Simulation summary

We ran DFT-PBE on TiSi2O6 in C2 (remark: doubtful) and found that its directionally averaged hole effective mass (harmonic mean) is 3.008 m_0.
We ran DFT-PBEsol on orthorhombic LiAuO in Cmme and found that its directionally averaged hole effective mass (harmonic mean) is 0.386 m_0, its G_VRH is 10.53 GPa, its aggregate Young's modulus Y (VRH) is 30.07 GPa, its Voigt-Reuss-Hill Poisson ratio ν_VRH is 0.428 and its isotropic aggregate VP is 3.144 km/s.
When a two-dimensional crystal of Zr2SSe3 is calculated with DFT-PBEsol, the directionally averaged hole effective mass (harmonic mean) is 0.185 m_0.
When trigonal Ge2In2O5 in P-3m1 is calculated with rVV10 (remark: doubtful), the directionally averaged hole effective mass (harmonic mean) is 1.232 m_0.
When cubic BaTiO3 in Pm-3m (uniaxial [110] strain of +0.5%) is calculated with DFT-r2SCAN (remark: doubtful), the directionally averaged hole effective mass (harmonic mean) is 1.193 m_0.
When tetragonal ScGa2AlN4 in P4mm is calculated with DFT-PBE, the directionally averaged hole effective mass (harmonic mean) is 0.319 m_0.
When trigonal Y4GaAlAs6 in P3m1 is calculated with DFT-PBEsol, the directionally averaged hole effective mass (harmonic mean) is 0.206 m_0.
When monoclinic SnSi7C8 in Cm (shear strain of +3% between the [001] and [010] directions) is calculated with DFT (LDA), the directionally averaged hole effective mass (harmonic mean) is 0.722 m_0, the strain-induced change in total energy is 5.463 meV atom⁻¹ and the shear stress τ is 5.470 GPa.
When tetragonal KLaHf2S6 in P4/mmm is calculated with DFT-PBEsol, the directionally averaged hole effective mass (harmonic mean) is 0.685 m_0.
We ran DFT-PBE on tetragonal BaSrTi2O6 in I4mm (under biaxial strain of +2.4% in the (001) plane, other dimensions fixed) and found that its directionally averaged hole effective mass (harmonic mean) is 1.237 m_0, its strain-induced change in total energy is 16.18 meV atom⁻¹ and its mean in-plane stress (negative in compression) is 7.869 GPa.
We ran DFT-PBE on Ge8SSe7 in Pm (+1.5% biaxial strain in the (001) plane) and found that its directionally averaged hole effective mass (harmonic mean) is 0.434 m_0.
We ran DFT-PBE on HfZrO4 in Pc (remark: doubtful) and found that its directionally averaged hole effective mass (harmonic mean) is 2.474 m_0.
We ran GLLB-SC on tetragonal GeSiO4 in I-4 (remark: doubtful) and found that its directionally averaged hole effective mass (harmonic mean) is 6.024 m_0.
When KTlAl2F8 in Cmmm (-1% biaxial strain in the (001) plane) is calculated with DFT-PBEsol (remark: doubtful), the directionally averaged hole effective mass (harmonic mean) is 1.465 m_0.
When trigonal Mg3Zn3S5Se in P3m1 is calculated with DFT-PBE, the directionally averaged hole effective mass (harmonic mean) is 0.447 m_0.
We ran DFT-PBEsol on tetragonal Na2Zn2O3 in P43212 (-1% (100) biaxial strain) and found that its directionally averaged hole effective mass (harmonic mean) is 0.922 m_0, its strain-induced change in total energy is 1.057 meV atom⁻¹ and its mean in-plane stress (negative in compression) is -1.174 GPa.
When orthorhombic GeSi3 in Pmm2 (at 3 GPa) is calculated with DFT-PBEsol (remark: doubtful: the gap is so narrow that the bands may be inverted), the directionally averaged hole effective mass (harmonic mean) is 0.190 m_0.
We ran DFT-PBEsol on BaSrHf2O6 in Pmm2 (at 3 GPa) (remark: doubtful) and found that its directionally averaged hole effective mass (harmonic mean) is 1.200 m_0.
When monoclinic Sn3GeO4 in Cm is calculated with DFT-r2SCAN, the directionally averaged hole effective mass (harmonic mean) is 0.940 m_0.
When rhombohedral NaBiO3 in R-3 (same cell size and shape as NaNbO3) is calculated with DFT (LDA) (remark: doubtful), the directionally averaged hole effective mass (harmonic mean) is 3.178 m_0.
When monoclinic In3GaSe4 in Pm is calculated with DFT (LDA) (remark: doubtful: the gap is so narrow that the bands may be inverted), the directionally averaged hole effective mass (harmonic mean) is 0.083 m_0.
When trigonal MgHg3Zn2S6 in P3m1 is calculated with DFT-PBEsol (remark: doubtful: the gap is so narrow that the bands may be inverted), the directionally averaged hole effective mass (harmonic mean) is 0.156 m_0.
When Al5InSb6 in P31m is calculated with DFT-PBEsol, the directionally averaged hole effective mass (harmonic mean) is 0.180 m_0.
When corundum-type In2O3 in R-3c is calculated with DFT-r2SCAN (remark: doubtful: two programs disagree under PBEsol), the directionally averaged hole effective mass (harmonic mean) is 1.660 m_0.
We ran GFN1-xTB (tight binding) on orthorhombic WMo3S8 in Imm2 (uniaxial [100] strain of -1.5%) (remark: doubtful) and found that its directionally averaged hole effective mass (harmonic mean) is 1.211 m_0.
When alpha-Zn3P2 (uniaxial [110] strain of -1%) is calculated with DFT-PBE (remark: doubtful: the gap is so narrow that the bands may be inverted), the directionally averaged hole effective mass (harmonic mean) is 0.191 m_0.
When triclinic CuMnO2 in P-1 (at 4.5 GPa) is calculated with DFT-PBE (remark: doubtful), the directionally averaged hole effective mass (harmonic mean) is 3.627 m_0.
When a sheet of InSbSe3 (on the lattice of BiSbSe3) is calculated with DFT-PBE (remark: doubtful), the directionally averaged hole effective mass (harmonic mean) is 0.414 m_0.
We ran DFT-PBEsol on SnSi2C3 in P3m1 and found that its directionally averaged hole effective mass (harmonic mean) is 0.464 m_0.
When orthorhombic KLaTi2O6 in Pmm2 is calculated with DFT-r2SCAN, the directionally averaged hole effective mass (harmonic mean) is 1.393 m_0.
When orthorhombic AlB3N4 in Imm2 is calculated with PBE+D3(BJ) (remark: doubtful), the directionally averaged hole effective mass (harmonic mean) is 1.123 m_0.
When tetragonal LaBiAl2O6 in P4/nbm is calculated with DFT (LDA), the directionally averaged hole effective mass (harmonic mean) is 1.040 m_0 and the E − E(I-42m ordering) is 3.810 meV atom⁻¹.